compound  space group  theory  G [GPa]  E [GPa]
Sc2Sn2O7  Pmmn  r2SCAN+rVV10  83  218
MoMnAs2  P2_1/m  r2SCAN meta-GGA  68  168
CsAlO2  Fd-3m  r2SCAN meta-GGA  53  135
CoNi3Si8  Pm-3m  r2SCAN meta-GGA  86  221